First-principles data

Q: What does r2SCAN give for tetragonal Ru$_{2}$HfSn (space group P4/mmm)?
A: The mean Bader charge (Ru) is -1.03 e, the mean Bader charge (Hf) is 1.65 e and the mean Bader charge (Sn) is 0.41 e.